DFT results

According to r²SCAN+rVV10, the reaction [S]* + Ta(NtBu)(NMe2)3 → NMe2* + [S]Ta(NtBu)(NMe2)2 (Ta(NtBu)(NMe2)3 = (tert-butylimido)tris(dimethylamido)tantalum) at a full inhibitor layer of butanethiol (bound by BuSH → C4H9* + S* + ½ H2; 2.7 per nm²), less one molecule per cell, on bare W(110) slab (1.48 nm² cell) has a reacting Ta-S distance at the transition state of 3.78 Å, a reacting Ta-N distance at the transition state of 2.12 Å and a reacting N-W distance at the transition state of 2.92 Å.